First-principles data

Calculations on Rh(CH2CHCHCH) adsorbed on Rh(100) with rev-vdW-DF2 yield a shortest Rh-Rh bond length at the adsorbate/surface interface of 2.50 Å, a d(C_ads–Rh_surf), shortest of 2.04 Å, a maximum C-C bond length within the adsorbate of 1.47 Å and a largest Rh-C bond length inside the adsorbate of 2.31 Å.